Computed values

| crystal | space group | case | theory | remark | result |
|---|---|---|---|---|---|
| Cs2PuBr5Cl | Cm | - | HSE06 hybrid DFT | doubtful: it includes the strain energy of another functional's geometry | energy of mixing from Cs2PuCl6 and Cs2PuBr6 in the P-3m1 structure 1.249 meV/atom |
| Pd3Au | I4/mmm | at 4 GPa | r2SCAN meta-GGA | without LO-TO splitting | highest zone-center phonon frequency 211 cm-1 |
| BeCd4Se3Te2 | Imm2 | at 1 GPa | r2SCAN meta-GGA | - | lowest optical phonon at the zone centre (negative if imaginary) 26.13 cm⁻¹ |
| rhombohedral Pt<sub>3</sub>Si<sub>2</sub> | R-3m | with the lattice vectors of Co<sub>3</sub>Si<sub>2</sub> | MACE-MPA-0 (machine-learned potential) | - | lowest optical phonon at the zone centre (negative if imaginary) -131.1 cm⁻¹ |
| LiSr2NSe | P4/mmm | - | PET-OMAD-S (machine-learned potential) | - | lowest optical phonon at the zone centre (negative if imaginary) 58.85 cm⁻¹ |
| GaAl2BN4 | Pm | - | HSE06 hybrid DFT | - | volume 9.4 Å³/atom |
| tetragonal Zr<sub>4</sub>SeS<sub>3</sub> | I4mm | - | LAK | doubtful: it includes the strain energy of another functional's geometry | energy of mixing from ZrS and ZrSe in the P4/nmm structure 15.20 meV/atom |
| trigonal W<sub>3</sub>SnS<sub>7</sub>Se | P3m1 | - | vdW-DF-cx | - | theoretical band gap 0.00 eV |
| InGa5P3As3 | P3m1 | on the lattice of InGa5P3Sb3 | r2SCAN meta-GGA | - | mean distance to the nearest neighbour 2.517 Å; mean distance from the As site to its 4 nearest neighbours 2.571 Å |
| rhombohedral CaAl<sub>2</sub>SnO<sub>6</sub> | R3 | - | DD-r²SCANH | - | theoretical smallest direct gap 5.825 eV |
| monoclinic PdPt<sub>5</sub> | C2/m | - | PET-MAD-S 1.6 (machine-learned potential) | without LO-TO splitting | highest zone-center phonon frequency 190 cm-1 |
| ScPtNi2 | P4/mmm | at 10 GPa | r2SCAN meta-GGA | - | lattice constant a 3.739 Å; lattice constant c 3.707 Å; density 11.45 g/cm³; mean distance to the nearest neighbour 2.633 Å; mean distance from the Ni site to its 12 nearest neighbours 2.636 Å |
| Ni3AgN | Pm-3m | -1.5% biaxial strain in the (001) plane | HSE06 hybrid DFT | - | volume 11.1 Å³/atom |
| monoclinic Hf<sub>2</sub>ZrSSe<sub>5</sub> | Cm | - | DFT-LDA | doubtful: it includes the strain energy of another functional's geometry | formation energy -1.39 eV/atom |
| rhombohedral In<sub>5</sub>P<sub>3</sub>Sb<sub>2</sub> | R3m | - | MS0 | - | volume 29.3 Å³/atom |
| orthorhombic NbPt<sub>2</sub> | Immm | uniaxial strain ε = +3% along [010] | CHGNet 0.3.0 (machine-learned potential) | without LO-TO splitting | highest zone-center phonon frequency 106 cm-1 |